DFT results

[PBE+D3(BJ)] Sb4S3Se3 (Pmc21): volume per atom = 24.7 A^3/atom